First-principles data

monoclinic ordered W0.5Mo0.5SSe (Pm) by r²SCAN (remark: doubtful) => electron effective mass m* 0.55 m₀
tetragonal Pb4SnSe5 (I4/mmm) by HSE06 => calculated bandgap 0.4 eV
monoclinic InGa2N3 (Cm), ε_[010] = -1%, uniaxial by PET-MAD-S 1.6 (machine-learned potential) => total energy per atom referenced to zero strain 0.876 meV/atom, uniaxial stress (tension positive) -2.292 GPa
orthorhombic TiNb3O8 (Immm) by CHGNet 0.3.0 (machine-learned potential) => volume per atom 12 Å³ per atom
orthorhombic TiVO4 (Pmn21) by LDA => calculated bandgap 0.0 eV
monoclinic Si2GeO6 (C2) by CHGNet 0.3.0 (machine-learned potential) => volume per atom 14 Å³ per atom
GaAl3N4 (Pm), -3% uniaxial strain along [100] by PBE => directional harmonic mean hole mass ⟨1/mh*⟩⁻¹ 0.645 m₀, total energy per atom referenced to zero strain 10.02 meV/atom, uniaxial stress (tension positive) -9.421 GPa
rhombohedral CuScO2 (R3m), at the lattice parameters of CuGaO2 by HSE06 => calculated bandgap 1.1 eV [observed: unstrained CuScO2 (phase not stated): band gap = 3.5 eV]